{"formula": "zinc blende ZnTe", "case": "nitrogen dopant on a tellurium site (N_Te), using elemental reference phases for the atomic chemical potentials", "xc": "r2SCAN+rVV10 with HSE06 band edges", "remark": "not checked against measurements", "formation energy for EF in the middle of the band gap [eV]": 1.72, "favored charge state for the Fermi level at the gap center [e]": -1}